Computed values

HSE06-D3(BJ)//r²SCAN+rVV10 with a ωB97M-V cluster correction predicts that the reaction GeCl2(g) + H* → GeHCl2* (insertion in a surface bond) at a surface Si atom on H-terminated Si(001)-(2×1) (in-plane supercell area of 2.36 nm²) (remark: not checked against measurements) has an adsorption energy before reaction (negative if bound) of -0.60 eV and a reaction energy (from the separated reactants to the product) of -0.95 eV.
HSE06 gives the V_O–V_Si complex in hafnon (hafnium silicate) (charge -3, spin 1/2, about Cs symmetry, nucleus: Hf with 7 O at 2.12 to 2.27 Å, with the most spin) (remark: hardly checked against measurements for such a metal; the orbital term is left out, and may be large; the isotropic part lacks core polarization) an isotropic ¹⁷⁷Hf hyperfine coupling a of 284 MHz and an axial ¹⁷⁷Hf hyperfine coupling b (A∥ = a + 2b) of 17.3 MHz.
r²SCAN+rVV10 gives a vacuum-separated Hf₀.₅Zr₀.₅O₂ (011) slab containing 4 cation planes and constructed from the non-centrosymmetric orthorhombic structure (space group Pca2_1) (polar axis c, Hf and Zr in alternate planes, 1×2 cell, with 1 × (O²⁻ added on the positive face and O²⁻ taken off on the negative face) per 75 Å² cell, faces named by its polarization as cut) (remark: not checked against measurements; the film left that phase as it relaxed, and what it became depends on the search) an excess energy per surface area (mean of both faces, relative to the crystal) of 1.734 J/m², an energy relative to the bulk monoclinic (P21/c) phase of 1052.8 meV per cation, an energy change from the bare film (per pair of charges put on the faces, negative if favorable) of -2.711 eV and a vacuum level at the polarization's positive face minus that at its negative face of 0.74 eV.
r²SCAN+rVV10 with spin–orbit coupling predicts that an adatom of Sb on free-standing monolayer 1T-SnS2 (remark: a carrier spreads over the cell; such values missed their lab check) has a transition level above valence band (0/-1) of 2.16 eV, a transition level below conduction band (0/-1) of -0.20 eV and a transition level relative to the vacuum level (0/-1) of -4.95 eV.